Calculated properties

crystal; space group; method; ratio of bulk modulus to shear modulus; longitudinal wave speed c_L [km/s]; transverse elastic wave velocity v_t [km/s]; average elastic wave velocity v_m [km/s]; T_D [K]; κ_min [W m-1 K-1]
C5H8O5; C2, No. 5; r2SCAN+rVV10; 2.64; 3.93; 1.97; 2.21; 320; 1.0